Formula & System & Functional & Remark & ¹⁷O C_Q [MHz] & EFG tensor asymmetry \\
\hline
amorphous InGaZnO4 (cooled at 270 K/ps) & O atom (bonded to 2 Ga and 1 Zn; to 3 Ga and 1 Zn without the defect; 2.01 Å from the defect) at an O vacancy (charge +2; the missing O was bonded to 1 In, 1 Ga and 2 Zn; nearest metals Ga at 2.2 Å, In at 2.4 Å, Zn at 2.7 Å, Zn at 2.9 Å and Ga at 3.3 Å) & DFT (r2SCAN) & such values missed their lab check; a learned potential made the glass & 4.82 & 0.26 \\